First-principles data

We ran PBEsol on Si: silicon with 1 Li and 1 H added, and 1 Si removed, in charge state −2, structure a3d10f and found that its total energy change from the initial state is -0.50 eV.